First-principles data

- Ba3Al2Si3 in P-62m, temperature: 800: PET-MAD, by classical dynamics mean α$_L$ (300–800 K) from uMLIP molecular dynamics 13.9 ppm/K